TPSS predicts that tetragonal Ba₂HFCl₂ (space group P-4m2) has a V/N of 23 Å³/atom.

MS-PBEl gives trigonal Co₂AlSi₂ (space group P-3m1) (under biaxial strain of +3% in the (0001) plane) a V/N of 13 Å³/atom.

optB88-vdW gives tetragonal Hg₄ZnS₅ (space group I-4m2) (+1% uniaxial strain parallel to [100]) a V/N of 25 Å³/atom.

DFT (PBEsol) gives tetragonal Zr₅Zn (space group P4/mmm) a V/N of 21 Å³/atom.

DFT (r2SCAN) gives hexagonal MgZnO₂ (space group P-6m2) a V/N of 11 Å³/atom.

HSE06+D3 predicts that monoclinic ZrS₂Br₂ (space group C2/m) has a V/N of 27 Å³/atom.

rVV10 predicts that trigonal Rh₃P₃ICl₅ (space group P31m) has a V/N of 22 Å³/atom.

SCAN+rVV10 gives trigonal Ge₂In₂STe₄ (space group P-3m1) (remark: doubtful: the cell isn't fully relaxed) a V/N of 27 Å³/atom.

optB86b-vdW gives cubic YCu₄Ag (space group F-43m) a V/N of 15 Å³/atom.

PET-OMAD-S (machine-learned potential) predicts that rhombohedral Cd₄S₂SeTe (space group R3m) (+0.75% uniaxial strain parallel to [1-100]) has a V/N of 28 Å³/atom.

DFT (PBEsol) gives BaIrNiCu (space group R3m) (+1.6% biaxial strain in the (0001) plane) a V/N of 21 Å³/atom.

BLYP predicts that Y3Au2Si (space group P4/mmm) has a V/N of 24 Å³/atom.